Formula, Space group, Functional, Calculated VBM–CBM gap [eV]
Sr2Mg2Bi3, C2/m, HSE06, 0.47
monoclinic Li2UTe3, C2/m, r2SCAN+rVV10, 0.00
orthorhombic Ca7RuN6, Pbcn, HSE06, 1.18
monoclinic Li2MnI5, Cm, r2SCAN+U+rVV10, 0.13
monoclinic ZnFeGe2O6, C2/c, HSE06, 1.42
triclinic C15H10N2OS, P-1, HSE06, 3.07
monoclinic C12H11Br4NO2, P2_1, HSE06, 5.07
orthorhombic YAl2CmO6, Imm2, HSE06, 5.04
tetragonal BaFeGe3, I4mm, r2SCAN, 0.00
monoclinic AgV3O8, P2_1/m, HSE06, 2.07
trigonal Cs2CaMnI6, P-3m1, HSE06, 3.78
monoclinic ruthenium tetraoxide, C2/c, HSE06, 3.54
orthorhombic InSnF3, Cmcm, r2SCAN+rVV10, 1.80
C4H12Cl2CuN20, P4nc, r2SCAN+rVV10, 1.39
monoclinic Mn2SnF8, C2/m, HSE06, 3.99
hexagonal scandium oxysulphide, P6_3/mmc, HSE06, 3.19